Simulation summary

With RPBE//rev-vdW-DF2, we obtain for SiI adsorbed on Si/Ti-terminated C54-TiSi2(131) (axes a < b < c) (remark: the same calculation in rev-vdW-DF2 missed its lab check; the surface itself rearranges; some starts fell apart, so it may be short-lived) an energy of formation from SiH4(g), HI(g) and H2(g) of -0.96 eV. With B2GP-PLYP-D3(BJ)//ωB97X-D3(BJ), we obtain for gas-phase CH3OO fragmenting into OCH3 and atomic oxygen (parent molecule: methylperoxyl radical) (remark: not checked against measurements) a bond strength (BDE, 0 K) of 2.45 eV. Calculations on the reaction [C5H7O2]* + HfCp2Me2 → Me* + [C5H7O2]Hf(C5H5)2Me* (HfCp2Me2 = bis(cyclopentadienyl)dimethylhafnium) at a full inhibitor layer of acetylacetone (enol) (bound by Hacac + OH* → C5H7O2* + H2O; 3.3 per nm²) on a-HfO2 with an OH site density of 6.7 sites/nm² (supercell area 1.19 nm², p_gas = 10 Pa) with transition-state theory on r2SCAN+rVV10 (remark: not checked against measurements; a higher saddle may lie on the way; a product has no bond to the surface, and might desorb; an unconfirmed saddle; one patch of a glass that a learned potential made; with estimated vibrations) yield a log10 of the backward rate constant (s⁻¹) at 250 °C of 0.2. Calculations on the initial uptake of MoO2Cl2 with no inhibitor on bare C54-TiSi2(001) versus amorphous HfO2 with 6.7 OH per nm² (precursor at 10 Pa) with transition-state theory on rev-vdW-DF2//r2SCAN+rVV10 (no better than guessing on published processes) (remark: this method missed its lab check on sticking probabilities; first steps on ideal surfaces, not a film's selectivity; one patch of a glass that a learned potential made; the slab has a lower form; this approach missed its lab check on selectivity; uptake on TiSi2(001) may be too high) yield a log₁₀ of the uptake-rate ratio of TiSi2(001) to HfO2 at 250 °C of 0.0, a log₁₀ of the uptake-rate ratio of TiSi2(001) to HfO2 at 400 °C of 0.1 and a log₁₀ of the uptake-rate ratio of TiSi2(001) to HfO2 at 550 °C of 0.4. Calculations on the point defect Ru_{Si} in 4H-silicon carbide (Wyckoff 2b site, 4-fold coordinated by C, mean neighbour distance 1.89 Å) with DD-RSH-CAM yield a ZPL (e⁻ capture at q = +1) of 2.52 eV, a Franck–Condon shift for electron capture at charge +1 of 0.25 eV, a mean phonon energy ħω for electron capture at q = +1 of 92 meV, a lower-bound estimate of the Huang–Rhys parameter S for electron trapping in charge state +1 of 2.7, a classical CC-diagram barrier to nonradiative electron trapping by a defect of charge +1 of 5.14 eV and a free-to-bound emission peak (radiative electron capture, initial q = +1) of 2.27 eV. Calculations on Ga–Sc co-doped polar o-phase ZrO2 (Pca2_1) with Ga on 6.25% and Sc on 6.25% of cation sites, compensated by vacancies on 3.12% of O sites (unstressed, one Zr28Ga2Sc2O62 SQS, uniform polarization inversion, polar → tetragonal → reversed polar) with r2SCAN+rVV10 (remark: not checked against measurements; the polar phase is strongly distorted; the tetragonal structure is distorted; the reversed state isn't stable) yield an activation energy to reach the tetragonal phase of 2.6 meV per formula unit. With r²SCAN, we obtain for an O atom (bonded to 1 In, 1 Ga and 2 Zn; 2.89 Å from the defect) at interstitial H (charge -1; as H on metal; nearest metals Zn at 1.7 Å, Zn at 1.8 Å, Zn at 2.9 Å, In at 3.0 Å and Ga at 3.6 Å) in amorphous InGaZnO4 of low density (5.24 g/cm³) (remark: not checked against measurements; a learned potential made the glass; usually not the lowest form at this charge; includes a lasting rearrangement of the glass; without the cell's charged background, about 0.2 eV higher per unit of positive charge; with the core hole its sign may differ) an initial-state O 1s core-level shift (CLS) from the mean O binding energy in the defect-free film of 0.80 eV and an initial-state O 1s core-level binding energy shift relative to the same atom in the defect-free structure of 0.03 eV. With PBEsol ΔSCF on r2SCAN+rVV10 geometries, we obtain for a surface Ti atom (bonded to 6 O; 1.5 Å below the adsorbate-free surface's top heavy atom) beside the adsorbed product of the step O-H* + TiCl4 → O-TiCl3* + HCl on hydroxylated anatase TiO2(001) at a terminal OH coverage of 4.7 nm⁻² (surface concentration Γ = 0.78 nm⁻²) (remark: its lab check passed, but had no case like this; the real surface's full reconstruction is left out; its calibration, in a metal, may not carry over; the product may have lower forms; less sure, as electrons probably drifted into a level that the hole pulls down; less sure for a transition metal in a compound) a Ti 2p3/2 binding energy (referenced to the vacuum level of the adsorbate-free surface, calibrated to one measured line) of 462.99 eV.